First-principles data

## Pd2GeSi (Pmn21), (100) surface plane, 5.2 Å thick
MACE-MPA-0 (machine-learned potential) results
surface energy: 1.1 J/m2

## TiMoN2 (P-6m2), (11-20) surface plane, 4.3 Å thick
LDA results
remark: doubtful: it includes the strain energy of another functional's geometry
surface energy: 3.3 J/m2

## HfZrO4 (P21/m), (010) surface, 7.2 Å film
PBE results
surface energy: 0.9 J/m2

## Sc3InN4 (I4/mmm), (100) surface plane, 6.8 Å thick
PBEsol results
surface energy: 1.2 J/m2